Simulation summary

- amorphous In-Zn oxide (In:Zn = 1:3), O atom (of a hydroxyl; neighbours Zn at 2.09 Å (which has 4 O), In at 2.24 Å (6 O), In at 2.26 Å (6 O); H at 0.976 Å; 0.98 Å from the defect) at interstitial H (charge -1; as a hydroxyl; nearest metals Zn at 2.2 Å, Zn at 2.3 Å, In at 2.5 Å, In at 2.6 Å and In at 2.6 Å): HSE06 on r²SCAN geometries (remark: such values missed their lab check; a learned potential made the glass; it may ionize in a larger cell; metals trap two of the electrons, and in HSE06 such forms are almost never as stable as charge +1; includes a lasting rearrangement of the glass) ¹⁷O QCC (C_Q) -5.89 MHz, ηQ 0.21
- InGaZnO₄ (P2/m), lithium-silicon pair (Li_{Zn}–Si_{Ga}), Ga and Zn ordered in rows, charge +1, spin 1/2, about C1 symmetry, nucleus: Ga with 4 O at 1.84 to 1.87 Å, 2.66 Å from the atom with the most spin: PBEsol on HSE06 geometries (remark: the isotropic part lacks core polarization) isotropic hf interaction constant a of ⁶⁹Ga -20.1 MHz, b(⁶⁹Ga) (axial hf term, A∥ = a + 2b) -0.08 MHz
- the reaction cyclo[C(CHCH3)CHCHCHCHCH]* → cyclo[C(CHCH2)CHCHCHCHCH]* + H* on Ru(0001): r²SCAN+rVV10//rev-vdW-DF2 (remark: not checked against measurements) ΔE_rxn (species adsorbed separately) -0.46 eV
- pristine copper (111) substrate, F atom (bonded to Ta; F-Ta 1.88 Å; one of 4 alike) of intact adsorbed TaF5, surface coverage 1.14 nm⁻²: PBEsol ΔSCF on r²SCAN+rVV10 geometries (remark: its lab check passed, but had no case like this) F 1s binding energy (referenced to the Fermi level, calibrated to one measured line) 684.77 eV
- silanol-terminated SiO₂(101) in the α-cristobalite structure, αOH = 4.9 OH/nm² (single silanols only), reaction O-H* + Hf(OEt)4 → O-Hf(OEt)3* + EtOH (first ligand exchange), surface cell area 1.63 nm²: RPBE//r²SCAN+rVV10 (remark: r2SCAN+rVV10 missed its lab check on barriers; no saddle was found; the barrier from the intact adsorbed state is unknown) overall barrier height, largest energy difference between any state and a later, higher one, counting desorption 0.05 eV
- reaction [Ir(NH₃)(H₂O)₅]³⁺ ⇌ [Ir(NH₃)(OH)(H₂O)₄]²⁺ + H⁺ in aqueous solution: r²SCAN-D4/SMD//B3LYP-D4 with 12 explicit outer waters (remark: the same calculation in ωB97M-V/SMD missed its lab check; the method's mean absolute error on like measurements is 2.6 log units) pKa value at 25 °C 2.1
- polar orthorhombic HfO₂ (space group Pca2_1) with 6.25% of the cations replaced by Sc and 6.25% by Ta, fully relaxed at zero stress, one Hf₂₈Sc₂Ta₂O₆₄ special quasirandom structure, uniform switching path that exchanges the polar and spacer layers: DFT (r2SCAN) (remark: the same calculation in r2SCAN+rVV10 missed its lab check; real films switch at far lower fields) intrinsic switching field from the maximum slope of the energy path, forward 20.4 MV/cm, intrinsic Ec from the steepest slope of the path (backward) 19.7 MV/cm
- hexagonal GaN, interstitial gold (Auᵢ): hybrid DFT (HSE06) (remark: a lower state may be missing; this method missed its lab check) most positive stable charge 1 e, lowest stable defect charge state 0.00 e